Simulation summary

PBEsol predicts that CaPb₂PSb (P3m1) (remark: without LO-TO splitting) has a highest zone-center phonon of 236 cm⁻¹. PBE predicts that trirutile-type Li₂TiF₆ ([100] axis strained uniaxially by -1.5%) (remark: without LO-TO splitting) has a highest zone-center phonon of 675 cm⁻¹.